| Crystal | Symmetry | System | observed | Theory | Remark | Result |
|---|---|---|---|---|---|---|
| tiemannite (mercury selenide) | - | - | - | r²SCAN+rVV10 | - | mean surface energy of the equilibrium morphology 0.28 J/m^2; proportion of the equilibrium particle surface occupied by the dominant facet type 54 %; flatness of the Wulff construction 1; crystal elongation from the Wulff construction 1; Wulff crystal sphericity 0.94; energy of formation of a 5 nm nanocrystal -0.164 eV atom⁻¹ |
| Zr2Se | Pnnm | - | - | r²SCAN+rVV10 | - | mean surface energy of the equilibrium morphology 1.63 J/m^2; proportion of the equilibrium particle surface occupied by the dominant facet type 17 %; flatness of the Wulff construction 1.09; crystal elongation from the Wulff construction 1.09; Wulff crystal sphericity 0.95; energy of formation of a 5 nm nanocrystal -0.834 eV atom⁻¹ |
| red lead (Pb3O4) | - | - | - | DFT (r2SCAN) | - | mean surface energy of the equilibrium morphology 0.37 J/m^2; proportion of the equilibrium particle surface occupied by the dominant facet type 54 %; flatness of the Wulff construction 1.01; crystal elongation from the Wulff construction 2.48; Wulff crystal sphericity 0.84; energy of formation of a 5 nm nanocrystal -1.103 eV atom⁻¹ |
| Li4RhH5 | I4/m | face: (0 0 1) | - | r²SCAN+rVV10 | - | mean surface energy of the equilibrium morphology 0.63 J/m^2; proportion of the equilibrium particle surface occupied by the dominant facet type 56 %; flatness of the Wulff construction 1.23; crystal elongation from the Wulff construction 1; Wulff crystal sphericity 0.92; energy of formation of a 5 nm nanocrystal -0.413 eV atom⁻¹ |
| KSrAuTe | P4/mmm | face: (0 0 1) | - | r²SCAN+rVV10 | - | mean surface energy of the equilibrium morphology 0.33 J/m^2; proportion of the equilibrium particle surface occupied by the dominant facet type 61 %; flatness of the Wulff construction 1.26; crystal elongation from the Wulff construction 1; energy of formation of a 5 nm nanocrystal -0.941 eV atom⁻¹; contribution of {001} to the surface area of the equilibrium crystal shape (ECS) 37 % |
| Ta3V10S24 | Cm | - | - | DFT (r2SCAN) | - | mean surface energy of the equilibrium morphology 0.34 J/m^2; proportion of the equilibrium particle surface occupied by the dominant facet type 32 %; flatness of the Wulff construction 2.05; crystal elongation from the Wulff construction 1; Wulff crystal sphericity 0.84; energy of formation of a 5 nm nanocrystal -1.081 eV atom⁻¹ |
| NaSc6N2 | P-3m1 | - | - | DFT (r2SCAN) | - | mean surface energy of the equilibrium morphology 0.68 J/m^2; proportion of the equilibrium particle surface occupied by the dominant facet type 60 %; flatness of the Wulff construction 2.93; crystal elongation from the Wulff construction 1 |
| NaHf2Al3C3Sb2 | P63/mmc | - | - | DFT (r2SCAN) | - | mean surface energy of the equilibrium morphology 0.75 J/m^2; proportion of the equilibrium particle surface occupied by the dominant facet type 50 %; flatness of the Wulff construction 1.99; crystal elongation from the Wulff construction 1; energy of formation of a 5 nm nanocrystal -0.273 eV atom⁻¹ |
| germanium ditelluride | P21/c | - | - | r²SCAN+D4 | - | mean surface energy of the equilibrium morphology 0.24 J/m^2; proportion of the equilibrium particle surface occupied by the dominant facet type 39 %; flatness of the Wulff construction 2.3; crystal elongation from the Wulff construction 1.24; Wulff crystal sphericity 0.80; energy of formation of a 5 nm nanocrystal 0.051 eV atom⁻¹ |
| KAlHfSiN4 | P21/m | - | - | r²SCAN+rVV10 | - | mean surface energy of the equilibrium morphology 1.00 J/m^2; proportion of the equilibrium particle surface occupied by the dominant facet type 49 %; flatness of the Wulff construction 1.57; crystal elongation from the Wulff construction 1.01; Wulff crystal sphericity 0.82; energy of formation of a 5 nm nanocrystal -1.264 eV atom⁻¹ |
| Bi2Mg4O9 | P-3c1 | - | - | DFT (r2SCAN) | - | mean surface energy of the equilibrium morphology 1.32 J/m^2; proportion of the equilibrium particle surface occupied by the dominant facet type 50 %; flatness of the Wulff construction 1.03; crystal elongation from the Wulff construction 1; Wulff crystal sphericity 0.96; energy of formation of a 5 nm nanocrystal -1.917 eV atom⁻¹ |
| La2Th2TiN5 | Immm | - | - | DFT (r2SCAN) | - | mean surface energy of the equilibrium morphology 0.86 J/m^2; proportion of the equilibrium particle surface occupied by the dominant facet type 50 %; flatness of the Wulff construction 1.85; crystal elongation from the Wulff construction 1.08; Wulff crystal sphericity 0.79; energy of formation of a 5 nm nanocrystal -1.541 eV atom⁻¹ |
| B1 vanadium carbide | - | - | mean surface energy 1.35 J/m² | DFT (r2SCAN) | - | mean surface energy of the equilibrium morphology 1.34 J/m^2; proportion of the equilibrium particle surface occupied by the dominant facet type 100 %; flatness of the Wulff construction 1; crystal elongation from the Wulff construction 1; Wulff crystal sphericity 0.81; energy of formation of a 5 nm nanocrystal -0.424 eV atom⁻¹ |
| orthorhombic barium orthosilicate | Pnma | - | - | DFT (r2SCAN) | - | mean surface energy of the equilibrium morphology 0.79 J/m^2; proportion of the equilibrium particle surface occupied by the dominant facet type 24 %; flatness of the Wulff construction 1.16; crystal elongation from the Wulff construction 1.02; Wulff crystal sphericity 0.94; energy of formation of a 5 nm nanocrystal -3.163 eV atom⁻¹ |
| cubic dizirconium carbide | - | - | - | DFT (r2SCAN) | - | mean surface energy of the equilibrium morphology 1.99 J/m^2; flatness of the Wulff construction 1; crystal elongation from the Wulff construction 1; Wulff crystal sphericity 0.91; energy of formation of a 5 nm nanocrystal -0.454 eV atom⁻¹ |
| MoB2O6 | P-1 | - | - | DFT (r2SCAN) | - | mean surface energy of the equilibrium morphology 0.19 J/m^2; proportion of the equilibrium particle surface occupied by the dominant facet type 42 %; flatness of the Wulff construction 1.02; crystal elongation from the Wulff construction 2.56; Wulff crystal sphericity 0.74; energy of formation of a 5 nm nanocrystal -2.240 eV atom⁻¹ |
| Nb3Te4Se2 | C2/m | - | - | rev-vdW-DF2 | - | mean surface energy of the equilibrium morphology 0.44 J/m^2; proportion of the equilibrium particle surface occupied by the dominant facet type 50 %; flatness of the Wulff construction 2.34; crystal elongation from the Wulff construction 1.19; Wulff crystal sphericity 0.79; energy of formation of a 5 nm nanocrystal -0.503 eV atom⁻¹ |
| SrCu2GeSe4 | P3121 | - | - | r²SCAN+rVV10 | - | mean surface energy of the equilibrium morphology 0.58 J/m^2; proportion of the equilibrium particle surface occupied by the dominant facet type 37 %; flatness of the Wulff construction 1; crystal elongation from the Wulff construction 1; Wulff crystal sphericity 0.94; energy of formation of a 5 nm nanocrystal -0.687 eV atom⁻¹ |
| V5O9 | C2/m | - | - | DFT (r2SCAN) | - | mean surface energy of the equilibrium morphology 0.76 J/m^2; proportion of the equilibrium particle surface occupied by the dominant facet type 33 %; flatness of the Wulff construction 1.24; crystal elongation from the Wulff construction 1.05; Wulff crystal sphericity 0.89; energy of formation of a 5 nm nanocrystal -2.512 eV atom⁻¹ |
| B3AsO6 | P212121 | - | - | r²SCAN+rVV10 | with most of the surface rearranged | mean surface energy of the equilibrium morphology 0.25 J/m^2; proportion of the equilibrium particle surface occupied by the dominant facet type 69 %; flatness of the Wulff construction 1.06; crystal elongation from the Wulff construction 1.41; Wulff crystal sphericity 0.82; energy of formation of a 5 nm nanocrystal -2.178 eV atom⁻¹ |
| Na2MgSnSe4 | I-42m | - | - | DFT (PBEsol) | - | mean surface energy of the equilibrium morphology 0.26 J/m^2; proportion of the equilibrium particle surface occupied by the dominant facet type 42 %; flatness of the Wulff construction 1; crystal elongation from the Wulff construction 2.62; Wulff crystal sphericity 0.84; energy of formation of a 5 nm nanocrystal -0.816 eV atom⁻¹ |
| V3W | Fm-3m | face: (1 0 0) | - | DFT (r2SCAN) | - | mean surface energy of the equilibrium morphology 2.85 J/m^2; flatness of the Wulff construction 1; crystal elongation from the Wulff construction 1; Wulff crystal sphericity 0.98; energy of formation of a 5 nm nanocrystal 0.259 eV atom⁻¹ |
| BaNiC2 | I-4m2 | - | - | DFT (PBEsol) | with most of the surface rearranged | mean surface energy of the equilibrium morphology 0.35 J/m^2; proportion of the equilibrium particle surface occupied by the dominant facet type 81 %; flatness of the Wulff construction 1; crystal elongation from the Wulff construction 2.82; Wulff crystal sphericity 0.76; energy of formation of a 5 nm nanocrystal 0.102 eV atom⁻¹ |
| Ti3Mo2Si3C | P63/mcm | face: (0 0 1) | - | DFT (r2SCAN) | - | mean surface energy of the equilibrium morphology 2.37 J/m^2; proportion of the equilibrium particle surface occupied by the dominant facet type 40 %; flatness of the Wulff construction 1.04; crystal elongation from the Wulff construction 1; Wulff crystal sphericity 0.96; energy of formation of a 5 nm nanocrystal -0.511 eV atom⁻¹ |
| Hf2TaGaC2 | P-3m1 | - | - | DFT (r2SCAN) | - | mean surface energy of the equilibrium morphology 1.77 J/m^2; flatness of the Wulff construction 1; crystal elongation from the Wulff construction 1; Wulff crystal sphericity 0.84; energy of formation of a 5 nm nanocrystal -0.597 eV atom⁻¹ |
| Mg7Nb18O36 | P-3m1 | - | - | DFT (r2SCAN) | - | mean surface energy of the equilibrium morphology 0.74 J/m^2; proportion of the equilibrium particle surface occupied by the dominant facet type 64 %; flatness of the Wulff construction 4.13; crystal elongation from the Wulff construction 1; Wulff crystal sphericity 0.68; energy of formation of a 5 nm nanocrystal -2.562 eV atom⁻¹ |
| Ba5Sc2Sn2O11F2 | I4/mmm | - | - | DFT (r2SCAN) | - | mean surface energy of the equilibrium morphology 0.59 J/m^2; proportion of the equilibrium particle surface occupied by the dominant facet type 61 %; flatness of the Wulff construction 3.36; crystal elongation from the Wulff construction 1; energy of formation of a 5 nm nanocrystal -3.025 eV atom⁻¹ |
| Cs2InBi3 | R3m | - | - | r²SCAN+rVV10 | - | mean surface energy of the equilibrium morphology 0.31 J/m^2; proportion of the equilibrium particle surface occupied by the dominant facet type 38 %; flatness of the Wulff construction 1; crystal elongation from the Wulff construction 1.1; Wulff crystal sphericity 0.96; energy of formation of a 5 nm nanocrystal -0.286 eV atom⁻¹ |
| scandium(III) telluride | R-3m | - | - | r²SCAN+rVV10 | - | mean surface energy of the equilibrium morphology 0.33 J/m^2; proportion of the equilibrium particle surface occupied by the dominant facet type 65 %; flatness of the Wulff construction 4.02; crystal elongation from the Wulff construction 1; Wulff crystal sphericity 0.68; energy of formation of a 5 nm nanocrystal -1.276 eV atom⁻¹ |
| Hf5O9S | P21/c | - | - | DFT (r2SCAN) | - | mean surface energy of the equilibrium morphology 0.95 J/m^2; proportion of the equilibrium particle surface occupied by the dominant facet type 57 %; flatness of the Wulff construction 2.87; crystal elongation from the Wulff construction 1.16; Wulff crystal sphericity 0.74; energy of formation of a 5 nm nanocrystal -3.456 eV atom⁻¹ |
| CsRbNa2TiO4 | Ima2 | - | - | r²SCAN+rVV10 | - | mean surface energy of the equilibrium morphology 0.52 J/m^2; flatness of the Wulff construction 1.17 |
| V3W13SnSb | I4mm | - | - | DFT (r2SCAN) | - | mean surface energy of the equilibrium morphology 0.86 J/m^2; proportion of the equilibrium particle surface occupied by the dominant facet type 82 %; crystal elongation from the Wulff construction 1 |